Computed values

[HSE06 on r2SCAN geometries] low-density non-crystalline InGaZnO₄ (mass density 5.24 g/cm³), O atom (bonded to 1 Ga and 2 Zn; 2.90 Å from the defect) at an O vacancy holding two H (charge +2; as one H on metal and a hydroxyl; the missing O was bonded to 2 Ga and 1 Zn; nearest metals Ga at 1.7 Å, Ga at 1.9 Å, In at 4.0 Å, Ga at 4.0 Å and Zn at 4.2 Å) (remark: such values missed their lab check; a learned potential made the glass): NQCC C_Q for ¹⁷O = -5.13 MHz